HfTiC2 (P4/mmm) / r2SCAN / shear modulus G 190 GPa / E-modulus 454 GPa / Poisson's ratio (μ) 0.19 / theoretical density 9.11 g/cm^3 / B 247 GPa / elastic anisotropy (universal index) 0.01